DFT results

At the HSE06 level, Al2CO4Sc2 [R3m] shows a theoretical direct band gap of 3.23 eV.

At the r2SCAN level, KZr2AsTe2 [P63/mmc] shows a shear modulus G of 30 GPa and a modulus of elasticity in tension of 76 GPa.

At the DD-r2SCANH with spin-orbit coupling level, ordered BSe0.2S0.8 [C2/m] shows an offset of the lowest direct gap above the band gap computed with DD-r²SCANH of 0.04 eV.

According to PBE, Cs5Cl4 (cesium chloride) [C2/m] has a crystallographic density D_x of 2.93 g/cm3, a formation energy with respect to competing phases of 37 meV atom⁻¹, a crystal binding energy relative to isolated atoms of 2.78 eV per atom and a total density of states (TDOS) at E_F of 0.18 per eV per atom.

At the r2SCAN level, Pb2P2Se6 [P21/c] shows a clamped-ion permittivity ε_∞ computed with the r2SCAN functional of 8.95.

According to r2SCAN, beryllium carbonate [P42/mbc] has a formation enthalpy of -2.05 eV per atom. In the lab, BeCO3 (phase not stated) shows a formation enthalpy of -245 kcal/mol (298.15 K).

At the r2SCAN level, CaFe2PtO6 (calcium iron platinum oxide) [R3] shows an atomic volume of 11.1 Å³/atom.

At the r2SCAN level, KCuCdSe2 [I-4m2] shows a theoretical energy band gap of 1.04 eV.

According to r2SCAN, Ti5Al2B4 (titanium aluminum boride) [Immm] has a formation enthalpy of -0.77 eV per atom.

According to r2SCAN, Ba2Cu2La2O9Tl [I4/mmm] has a crystallographic density D_x of 7.39 g/cm3, a formation energy with respect to competing phases of 10 meV atom⁻¹, a crystal binding energy relative to isolated atoms of 5.21 eV per atom and a total density of states (TDOS) at E_F of 0.10 per eV per atom.

According to r2SCAN, LaOS2V [Pnma] has an atomic volume of 17.7 Å³/atom.

According to r2SCAN, TbAuIn intermetallic [P-62m] (remark: 4f moments left out) has a total magnetic moment per atom of 0.00 μB per atom.

According to r2SCAN+U, SrCoO2 [P3121] has a highest magnetic moment on any atom of 2.37 μ_B, a μ_0M_s of 0.00 T and an energy of the lowest non-ferromagnetic order relative to the ferromagnetic state of -72 meV per magnetic atom.

At the PBE level, La2IrSi (lanthanum iridium silicide) [P-3m1] shows an atomic volume of 26.2 Å³/atom.

According to r2SCAN, Cs2Cu2ZrS4 (cesium copper zirconium sulfide) [P42/mcm] has an atomic volume of 26.1 Å³/atom.

At the r2SCAN level, CoMn2Fe3O8 [R-3m] shows a highest magnetic moment on any atom of 3.84 μ_B, a μ_0M_s of 0.40 T and an energy of the lowest non-ferromagnetic order relative to the ferromagnetic state of -264 meV per magnetic atom.

At the PBE level, Al2Ta4O13 (aluminum tantalum oxide) [C2/m] shows an atomic volume of 12.9 Å³/atom.

According to PBEsol, Ni3Rh5Pt [Imm2] has a total magnetic moment per atom of 0.00 μB per atom.

At the HSEsol level, Rb2BiCuCl6 (rubidium bismuth copper chloride) [I4/m] shows a formation enthalpy of -1.42 eV per atom.

At the r2SCAN level, CaGeSi [P63mc] (no spin) shows an atomic volume of 22.6 Å³/atom.

According to r2SCAN+U, Sr3Bi2Co2O9 (strontium bismuth cobalt oxide) [C2] has a crystallographic density D_x of 6.55 g/cm3.

According to r2SCAN, Pt2RhO4 [P42/mmc] has an atomic volume of 12.4 Å³/atom.

At the r2SCAN level, CaLa3Co3C3 [Imm2] shows a formation enthalpy of -0.14 eV per atom.

At the r2SCAN+rVV10 level, AuK2PSe4 [P21/m] shows a crystallographic density D_x of 4.54 g/cm3 and a crystal binding energy relative to isolated atoms of 3.24 eV per atom.

At the HSEsol level, GaNaS4Si [I-4] shows a formation enthalpy of -0.96 eV per atom.

At the r2SCAN+U level, MnFeO3 (manganese iron oxide) [Ibca] (remark: the magnetic order is undecided) shows a highest magnetic moment on any atom of 3.98 μ_B.

At the r2SCAN level, SrCd3 intermetallic [P63/mmc] shows a total magnetic moment per atom of 0.00 μB per atom.

According to r2SCAN, GdAu intermetallic [Pmma] has a highest magnetic moment on any atom of 7.18 μ_B, a μ_0M_s of 0.00 T, an absolute spin polarisation at the Fermi level of 0.0 % and an energy of the lowest non-ferromagnetic order relative to the ferromagnetic state of -32 meV per magnetic atom.

At the PBE level, Li2FeS2 [P3m1] shows a highest magnetic moment on any atom of 2.87 μ_B, a μ_0M_s of 0.00 T, an absolute spin polarisation at the Fermi level of 0.0 % and an energy of the lowest non-ferromagnetic order relative to the ferromagnetic state of -161 meV per magnetic atom.

At the r2SCAN level, K2SnAs2 [Ibam] shows a crystallographic density D_x of 3.39 g/cm3, a formation energy with respect to competing phases of 4 meV atom⁻¹ and a crystal binding energy relative to isolated atoms of 2.68 eV per atom.

At the HSEsol level, RbLuSe2 (rubidium lutetium selenide) [R-3m] shows a total magnetic moment per atom of 0.00 μB per atom.

At the a study of an altermagnet's splitting in HSE06 (with PBEsol's k-mesh correction) level, MnTiO3 [R3c] (remark: from a coarse k-mesh) shows a HSE06-calculated average altermagnetic (AM) splitting of opposite-spin bands of 0.022 eV.